V2Pt9In (space group P4/mmm) by DFT (r2SCAN) -> DOS at EF 0.58 per eV per atom
BaBiAs (space group C2/m) by r2SCAN+rVV10 -> DOS at EF 0.21 per eV per atom
Y3ZrNi8 (space group R3m) by DFT (r2SCAN) -> DOS at EF 0.54 per eV per atom
YAu2Al (space group R-3m) by DFT (r2SCAN) -> DOS at EF 0.44 per eV per atom
Sr8CuAu2 (space group C2/m) by DFT (r2SCAN) -> DOS at EF 0.84 per eV per atom
Sc3Cu7Zn2 (space group R-3m) by DFT (r2SCAN) -> DOS at EF 0.62 per eV per atom
hcp Tb (space group P63/mmc) by DFT (r2SCAN) -> DOS at EF 1.19 per eV per atom
ErCoSi2 (space group Cmcm) by DFT (r2SCAN) -> DOS at EF 0.43 per eV per atom